DFT results

compound, space group, theory, result, experiment
BaH₂I, No. 38, r2SCAN+rVV10, formation enthalpy -1.07 eV per atom, -
guanine (C5H5N5O), P21/c, r2SCAN+rVV10 shifted to the HSE06 gap, n∞ 1.87; high-frequency dielectric constant ε∞ 3.51; real part of the complex refractive index at 589 nm 1.93; long-wavelength refractive-index anisotropy 0.531; refractive-index anisotropy at 589 nm 0.608; Abbe number 19, -
La₄SiSbS₂, No. 10, r2SCAN+rVV10, worst-axis ρ0λ 31.7 ×10⁻¹⁶ Ω m², -
ScTlPo₂, No. 166, r2SCAN+rVV10, mean Bader effective charge QB of Sc 1.62 e; mean Bader effective charge QB of Tl 0.43 e; mean Bader effective charge QB of Po -1.03 e, -
BaRhAuSb₂, No. 129, r2SCAN+rVV10, n(Sb 5s) per atom summed over filled states 1.7; centroid of the occupied Sb 5s PDOS (EF = 0) -9.67 eV; n(Sb 5p) per atom summed over filled states 3.7; centroid of the occupied Sb 5p PDOS (EF = 0) -3.21 eV, -
Zr₂PtAl₂, No. 127, r2SCAN, unscreened intraband plasma energy 2.07 eV; unscreened plasma energy (minimum over polarisation directions) 1.83 eV; lowest plasmon excitation energy 16.07 eV; solar absorptance of an opaque sample 47 %; visible transmittance T_vis at a film thickness of 10 nm 20 %; spectral width of the hyperbolic regime 0.00 eV, -
lead sulfate (PbSO₄), No. 62, r2SCAN, crystallographic density Dx 5.75 g/cm³, "density = 6.29 g/cm³ (orthorhombic, 298 K)"
Mg2Pd4Pt2P, I4/mmm, r2SCAN, L* (CIELAB colour) 78; a* 5; CIE 1976 b* coordinate 4; C* (CIELAB color) 6, -
MgMn4O8, P-1, r2SCAN+U, elastic modulus c44 89.7 GPa; elastic modulus c55 46.5 GPa; elastic modulus c66 53.5 GPa; elastic modulus c14 -5.1 GPa; elastic modulus c15 -4.0 GPa; elastic modulus c16 6.1 GPa, -
W4Co2C, Fd-3m, r2SCAN, average volume of tungsten atoms by Bader partitioning 14.3 Å3; average volume of cobalt atoms by Bader partitioning 11.2 Å3; average volume of carbon atoms by Bader partitioning 9.4 Å3, -
Ni₃Pt₃Al₂, No. 47, r2SCAN, volume-normalised absorption cross-section of a small spherical particle in water over 400–700 nm 13 μm²/μm³; volume-normalised absorption cross-section of a small spherical particle in water over 700–1350 nm 3.3 μm²/μm³, -
Tl₄GeSiS₆, No. 1, r2SCAN+rVV10, theoretical minimum direct band gap with spin-orbit coupling 2.00 eV, -